Simulation summary

[r²SCAN+rVV10//rev-vdW-DF2] Pt adatom bearing a cyclic CH2CH2CHCHCH2CHCHCH ligand on Pt(111) (remark: the same calculation in rev-vdW-DF2 missed its lab check): formation energy (against Pt(s), CH4(g) and H2(g)) = 7.36 eV
[LAK ΔSCF on r²SCAN geometries] amorphous In-Ga-Zn oxide (In:Ga:Zn = 5:1:6), Ga atom (neighbours O at 1.83, 1.85, 1.86 and 1.90 Å; nearest metal Zn at 2.72 Å), defect-free, quenched sample 5 (remark: not checked against measurements; a learned potential made the glass): core-level Ga 2p binding-energy shift (relative to its element's mean in the defect-free film) = 0.40 eV
[r²SCAN on HSE06 geometries] hafnon (hafnium orthosilicate), Sc replacing Hf (Sc_Hf), charge +1, spin 1, about C1 symmetry, nucleus: Hf with 8 O at 2.06 to 2.28 Å, 4.07 Å from the atom with the most spin (remark: a lower, rearranged state exists; the isotropic part lacks core polarization): isotropic ¹⁷⁷Hf hyperfine coupling a = -8.17 MHz, axial ¹⁷⁷Hf hyperfine coupling b (A∥ = a + 2b) = -0.29 MHz
[HSE06] monoclinic HfO2 (P21/c), C on O's site next to S on O's site, charge -1, spin 1/2, on the O site with 4 Hf at a mean 2.20 Å and the O site with 3 Hf at a mean 2.08 Å, about C1 symmetry, nucleus: Hf with 6 O at 2.10 to 2.23 Å, 1 C at 2.20 Å and 1 S at 3.02 Å, 2.2 Å from the atom with the most spin (remark: this charge is never the stable one): net spin on the atom (in its Voronoi cell) = 0.001 electrons
[rev-vdW-DF2//r²SCAN+rVV10] clean Ni(111), etch step CHF3(g) → CHF2 (on 1 Ni) + F (on 3 Ni) (CHF3 breaking its C-F bond), surface unit cell of 0.83 nm² (remark: not checked against measurements): adsorption energy before reaction (negative if bound) = -0.13 eV, reaction energy (from the separated reactants to the product) = -0.06 eV
[RPBE on rescaled rev-vdW-DF2 geometries] TiSi(210) slab with one In atom substituted at the Si site 0.7 Å below its Si/Ti-terminated surface, lattice constants b < c < a, In shifts off the site in the relaxed structure (remark: the same calculation in rev-vdW-DF2 missed its lab check on pure metals): substitution energy (In taken from gaseous InH3 minus 3/2 H2, Si returned to solid Si) = -0.15 eV, segregation energy (from the like site 5.0 Å deep, negative if this site is favored) = -0.82 eV
[rev-vdW-DF2] subsurface interstitial N under the Si-terminated hexagonal MoSi2(10-11) surface, the most weakly bound atom of an adsorbed layer of 5.6 N atoms/nm² (4 per cell), with the others left on the surface, most stable site 2.15 to 4.3 Å deep (remark: the layer reconstructs the surface, and other reconstructions may be lower): largest displacement of a host atom (in the cell, from all its N atoms together) = 1.17 Å, strain energy of the host lattice (in the cell, from all its N atoms together) = 4.16 eV
[r²SCAN+rVV10//rev-vdW-DF2] reaction ZrCp2* → Zr(Cp)* + (Cp)* on Al-terminated D023-ZrAl3(110) (remark: this method puts whole depositions too far uphill): reaction energy (each species adsorbed separately) = -0.42 eV
[HSE06] β-gallium(III) oxide, complex of F replacing O and Li replacing Ga (F_O–Li_Ga), charge 0, spin 1/2, on the Ga site with 4 O at a mean 1.84 Å and the O site with 3 Ga at a mean 1.91 Å, about C1 symmetry, nucleus: O with 3 Ga at 1.85 to 1.99 Å, 2.54 Å from the atom with the most spin: principal ¹⁷O hyperfine value (smallest in size) = -8.21 MHz, principal ¹⁷O hyperfine value (middle in size) = -8.28 MHz, principal ¹⁷O hyperfine value (largest in size) = -70.2 MHz, core-polarization part of the isotropic ¹⁷O hyperfine coupling = 17.4 MHz
[PBEsol] Si(110) covered with hydrogen except at the reacting site, band of the bend of SiH bonded to three Si (2 modes per cell) beside the reacting site before the step H2O(g) → OH* + H* (at two bonded surface atoms (bare Si and bare Si)), 1.3 nm² supercell: harmonic wavenumber (intensity-weighted mean) = 589 cm-1
[rev-vdW-DF2] a-SiO2 terminated by OH at an areal density of 4.1 nm⁻², band of the symmetric Si-O stretch of O bonded to two Si (mixed with the motion of the slab's own bonds; rock of CH2 bonded to C and Si; one mode per cell) at the reacting site before the step O-H* + O-Si(nPr)Cl2* → (O)2Si(nPr)Cl* + HCl (earlier: Si(nPr)Cl3 binds at O-H and loses Cl as HCl), 1.5 nm² supercell (remark: one small patch, and a learned potential made the glass): mean length of the stretching bonds = 1.644 Å
[PBEsol] S diffusion along the coincidence interface of Rh(111) with TiN(001), 16:11 lattice match, 4.3° rotation, strains of 2.4% and -0.8% in TiN (remark: the same calculation in r2SCAN missed its lab check; an idealized interface): segregation energy from its most stable site in bulk Rh (negative if bound) = -1.34 eV
[r²SCAN+rVV10] amorphous InGaZnO4 with 6.9 OH per nm², reaction O-H* + InMe2(dmp) → O-InMe(dmp)* + CH4 (first ligand exchange; dmp = 3-dimethylaminopropyl), 1.16 nm² cell (remark: a bond of the adsorbed molecule has already changed; includes a rearrangement of the surface; one patch of a glass that a learned potential made): zero-point correction to the adsorption energy before reaction = 0.01 eV
[DD-PBE0 on HSE06 geometries] c-boron nitride, N-on-B antisite (N_B), charge -1, spin 1/2, about Cs symmetry, nucleus: N with 1 N at 1.43 Å and 3 B at 1.54 to 1.61 Å, 2.87 Å from the atom with the most spin, mean of 2 alike: isotropic ¹⁴N hyperfine coupling a = 4.59 MHz, axial ¹⁴N hyperfine coupling b (A∥ = a + 2b) = 2.97 MHz, quadrupole coupling eQVzz/h of ¹⁴N = 3.76 MHz, net spin on the atom (in its Voronoi cell) = 0.040 electrons
[HSE06] aluminum nitride (AlN), complex of Zn replacing Al and a N vacancy (Zn_Al–V_N), charge -1, spin 1/2, about Cs symmetry, nucleus: Al with 4 N at 1.87 to 1.89 Å, 3.05 Å from the atom with the most spin: quadrupole coupling eQVzz/h of ²⁷Al = 0.71 MHz, field-gradient asymmetry η = 0.78, net spin on the atom (in its Voronoi cell) = 0.008 electrons, net s spin on the atom (in its PAW sphere) = 0.002 electrons, net p spin on the atom (in its PAW sphere) = 0.003 electrons, net d spin on the atom (in its PAW sphere) = 0.001 electrons
[PBE0-D3(BJ) on r²SCAN+rVV10 geometries] non-crystalline Ta3N5, reaction Ta-N + CH3OH → Ta-OCH3 + H-N of one molecule with one Ta-N bond, one typical reaction site, bond length 2.2 Å, first shell of the attacked Ta: 6 N, of the leaving N: 4 Ta at 97°, 112° and 122° to the bond (remark: a learned potential made the glass): calculated gap of the cell at Γ (before the molecule comes) = 2.97 eV
[HSE06] O vacancy near the interface of SiO2 on Si3N4 (model 2), site in the amorphous SiO2 film, 3.2 Å off interface 1, CN = 2 (Si) (remark: one site in one model; this method missed its lab check): isotropic Si-29 hyperfine coupling of the atom with the most spin (charge state -1) = -1014.0 MHz
[HSE06] rutile GeO2 (P42/mnm), N on O's site next to N on O's site, in its lowest form at each charge (remark: the supercell may bias an open shell's anisotropy; not checked against measurements): change in formation energy at a hydrostatic volume change of -1.5% (charge -1, Fermi level at the valence band top) = 116 meV, change in formation energy at a hydrostatic volume change of +1.5% (charge -1, Fermi level at the valence band top) = -113 meV, change in formation energy at -2% biaxial strain in the (001) plane (charge -1, Fermi level at the valence band top) = 212 meV, change in formation energy at +2% biaxial strain in the (001) plane (charge -1, Fermi level at the valence band top) = -170 meV, change in formation energy at -1% strain under uniaxial stress along [100] in the most favourable orientation (charge -1, Fermi level at the valence band top) = 28 meV, change in formation energy at +1% strain under uniaxial stress along [100] in the most favourable orientation (charge -1, Fermi level at the valence band top) = -24 meV
[rev-vdW-DF2] reaction Ru(CH2CHCHCH2)(PhEt)* → Ru(CH2CHCHCH2)* + PhEt* on Ru(10-15) precovered with 1.2 PhEt per nm², 1.69 nm² cell, PhEt: ethylbenzene (remark: this method missed its lab check on clean surfaces' barriers; the barrier may be too high, as the path starts above the reactants' lowest state; the saddle has no imaginary mode on a rigid slab; the clean surface's value is doubtful): energy of the transition state less that on the clean surface, both relative to the gas = 0.39 eV
[r²SCAN on PBEsol geometries] iridium (Ir) (Fm-3m), Ir-site In impurity at the edge dislocation (b = 1/2⟨110⟩), b = 1/2⟨110⟩, line direction ⟨112⟩, slip plane (111), defect spacing of 9.4 Å along the line (remark: this method missed its lab check in other metals): binding energy to the dislocation (positive if they attract) = 1.31 eV
[harmonic transition-state theory on r²SCAN+rVV10//rev-vdW-DF2] dissociation of adsorbed Mo(C6H6)2 to adsorbed Mo(C6H6) and C6H6 on the Mo(321) surface with CO preadsorbed at a coverage of 6.6 nm⁻², 1.67 nm² surface supercell (remark: the same calculation in rev-vdW-DF2 missed its lab check on clean surfaces' barriers; the saddle has no imaginary mode on a rigid slab; a lower path may have been missed; may be too fast, as any rise to the separated fragments isn't counted): log10 of the reaction probability per collision from the gas (300 °C, if the layer doesn't block it) = 0.0
[r²SCAN] a-In–Ga–Zn–O with cation ratio In:Ga:Zn = 10:1:1, O atom (bonded to 4 In; 2.53 Å from the defect) at an O vacancy (charge +2; the missing O was bonded to 2 In and 1 Ga; nearest metals Ga at 1.3 Å, In at 2.4 Å, In at 2.5 Å, Zn at 2.9 Å and In at 3.3 Å) (remark: such values missed their lab check; a learned potential made the glass; includes a lasting rearrangement of the glass): quadrupole coupling C_Q of ¹⁷O = 3.13 MHz, field-gradient asymmetry η = 0.59
[PBE0-D3(BJ)//ωB97X-D3(BJ)] gas-phase ion-pair formation e⁻ + GaH(NMe2)2 → GaH(NMe2)⁻ + NMe2⁺ (rearranged) + e⁻ (remark: not checked against measurements): thermochemical threshold energy at 0 K = 7.67 eV
[HSE06 ΔSCF on r²SCAN+rVV10 geometries] p(2×2) asymmetric-dimer reconstruction of clean Ge(100), N atom (in C9H17N2Zr; bonded to 2 C and Zr) of the adsorbed product of the step ZrCp(NMe2)3 → Zr(C5H5)(NMe2)2* + NMe2*, at a coverage of 0.78/nm² (remark: not checked against measurements; the product may have lower forms): core-level N 1s binding-energy shift (relative to N bonded to 2 C and Zr in gaseous ZrCp(NMe2)3, a mean over 3 such atoms) = 0.49 eV
[LAK with a full core hole on r²SCAN geometries] a-In–Ga–Zn–O with cation ratio In:Ga:Zn = 2:3:1, O atom (of a hydroxyl; neighbours Ga at 2.10 Å (which has 6 O), In at 2.29 Å (6 O), Zn at 2.32 Å (5 O); H at 0.989 Å; 0.99 Å from the defect) at interstitial H (charge +1; as a hydroxyl; nearest metals Ga at 2.5 Å, Zn at 2.6 Å, Zn at 2.8 Å, In at 2.9 Å and In at 2.9 Å) (remark: such values missed their lab check; a learned potential made the glass): shift of the onset of the O K-edge absorption (relative to the same atom without the defect) = 2.02 eV, shift of the centroid of the O K-edge absorption (relative to the same atom without the defect) = 0.55 eV
[optB88-vdW//rev-vdW-DF2] IrF6 adsorbed on an IrSi(011) slab (axes b < a < c), Si-terminated and precovered with 5.1 F per nm², 1.57 nm² surface supercell (remark: the same calculation in rev-vdW-DF2 missed its lab check on clean surfaces; an adsorbed state may be short-lived): adsorption energy (negative if bound) = -1.64 eV
[PBEsol on r²SCAN+rVV10 geometries] monoclinic P21/c ZrO2 (001) film sandwiched between short-circuited Ir(110) electrodes, film of 8 cation layers held to the polar phase's cell, 2-fold axis a along the polar phase's long axis, face-centred cubic Ir in-plane strained to the film, abrupt, single domain (remark: not checked against measurements): out-of-plane electric field in the film (magnitude) = 0.0 MV/cm
[LAK on r²SCAN geometries] a-In–Ga–Zn–O with cation ratio In:Ga:Zn = 5:1:3, In atom (bonded to 5 O; 2.84 Å from the defect) at an O vacancy holding one H (charge +1; as H on metal; the missing O was bonded to 3 In and 1 Zn; nearest metals Zn at 1.9 Å, In at 2.1 Å, In at 2.2 Å, In at 2.8 Å and Zn at 3.0 Å) (remark: such values missed their lab check, which had only other elements; a learned potential made the glass): quadrupole coupling C_Q of ¹¹⁵In = -330 MHz
[r²SCAN on r²SCAN+rVV10 geometries] hydroxylated alpha-phase Al2O3 (0001) with 15.3 × 10¹⁴ bridging OH groups per cm², adsorbed product of the step O-H* + CoCp(CO)2 → O-Co(CO)2* + CpH, at a coverage of 0.73/nm² (remark: the product may have lower forms): shift of the vacuum level by the adsorbate (relative to the adsorbate-free surface) = 0.89 eV
[r²SCAN on HSE06 geometries] gallium(III) arsenide (GaAs), complex of an As-on-Ga antisite and a Ga vacancy (As_Ga–V_Ga), charge -2, spin 1/2, about Cs symmetry, nucleus: Ga with 4 As at 2.45 to 2.46 Å, 6.11 Å from the atom with the most spin, mean of 2 alike (remark: the isotropic part lacks core polarization; in a test radical the isotropic part was over 25% off the all-electron value): isotropic ⁶⁹Ga hyperfine coupling a = 58.1 MHz, axial ⁶⁹Ga hyperfine coupling b (A∥ = a + 2b) = 1.71 MHz
[PBE0-D3(BJ)//ωB97X-D3(BJ)] the gas-phase abstraction SiH2Cl2 + Br → SiHCl2 + HBr: reaction enthalpy at 298 K = 6.0 kJ/mol
[r²SCAN+rVV10] H2O2 adsorbed on bare bixbyite Y2O3(111), coverage 0.52 per nm², reacted: split into O2H (on Y) and H (on O), 1 O-H bond opened (remark: other products may be lower): reactive adsorption energy from the gas (negative if exothermic) = -2.91 eV